Computed values

1. δ-Al3Ni2 in P-3m1: PBE+D2 (remark: doubtful: it includes the strain energy of another functional's geometry) E_f -0.6 eV/atom [observed: formation enthalpy = -282.4 kJ/mol (hexagonal, 298 K)]
2. trisilver arsenate in P-43n, #218: SevenNet-l3i5 (machine-learned potential) E_f -0.6 eV/atom [observed: formation enthalpy = -634.6 kJ/mol, or -0.82215 eV/atom]
3. ordered Cd0.8Zn0.2Te in Imm2, #44: DFT-PBEsol (remark: doubtful: it includes the strain energy of another functional's geometry) E_f -0.3 eV/atom
4. NbBSi2 in R3m, #160: DFT-PBEsol E_f 0.0 eV/atom